Computed values

| Compound | Space group | Theory | Remark | Highest zone-center phonon frequency [cm⁻¹] |
|---|---|---|---|---|
| cobalt disilicide | I4/mcm | DFT-r2SCAN | without LO-TO splitting | 438 |
| Cd3In | Pm-3m | DFT-r2SCAN | without LO-TO splitting | 117 |